First-principles data

crystal & case & theory & mean Ba–O_phosphoryl distance [Å] & average barium–water bond length [Å] & nHB donated to outer-shell waters & number of H-bonds accepted by the solute from the outer waters \\
\hline
[Ba(C2H4O7P2)(H2O)4]2- (solvent: water) & capped trigonal prismatic, singlet, ligand bound by 3 phosphoryl O, protonated at alcohol O; ligand, in any protonation state: 1-hydroxyethane-1,1-diphosphonate & B3LYP-D4/C-PCM with 12 explicit outer waters & 2.756 & 2.857 & 5 & 13 \\